Simulation summary

ZrHfBa2Si2O10 (space group P-1, no. 2)
functional: MACE-MPA-0 (machine-learned potential)
remark: doubtful: the cell and its end members may not have kept one structure
energy relative to the composition-weighted average of BaHfSiO5 and BaZrSiO5 in their C2/c forms: 0.391 meV per atom